First-principles data

* hafnium palladium arsenide (HfPdAs2) [P4/nmm]: DFT (r2SCAN) mean Bader basin volume (Hf) 13.7 Å³, mean Bader basin volume (Pd) 16.0 Å³, mean Bader basin volume (As) 19.8 Å³
* bismuth tin telluride (BiSn2Te4) [Fdd2]: hybrid DFT (HSE06) calculated band gap 0.0 eV